Computed values

crystal  symmetry  case  experimental value  functional  result
Ba2BiZnO6  Fm-3m  -  -  DFT (r2SCAN)  volume per atom 14.3 Å³/atom
BeAl10O16  R3m  -  -  DFT (r2SCAN)  volume per atom 8.8 Å³/atom
silica  Ibam  -  -  MPB, on r²SCAN with the gap of HSE06  min. wavelength for anomalous dispersion (negative β2) in a waveguide 752 nm
Be2Fe2GeSiO8  R3  -  -  r²SCAN+U, quasi-harmonic to first order  mean linear thermal expansivity α (r2SCAN+U, T = 300 K) 1.8 10⁻⁶/K; mean αL (r²SCAN+U, 300–1000 K) 3.7 10⁻⁶/K; thermodynamic Grüneisen parameter at 300 K from r2SCAN with a Hubbard U correction 0.32; thermal pressure coefficient (∂P/∂T)_V at 300 K (r2SCAN+U) 0.79 MPa/K
nitinol  Fd-3m  ISPIN = 1  TiNi (high-temperature phase, Pm-3m): density 6.45 g/cm³ (Nitinol, near-equiatomic)  DFT (r2SCAN)  volumetric mass density 6.56 g cm⁻³; cohesive energy 5.00 eV per atom; total DOS at the Fermi energy 0.824 per eV per atom
TlInSe2  Fd-3m  -  -  DFT (r2SCAN)  formation enthalpy -0.60 eV per atom
TaNi2Te2  P-3m1  -  -  Meep, on r²SCAN  wire-grid polarizer extinction ratio at 365 nm 28.0 dB; wire-grid polarizer transmittance at 365 nm 65 %
MgHfTiZnAl4  Pmm2  -  -  DFT (r2SCAN)  elastic shear modulus 79 GPa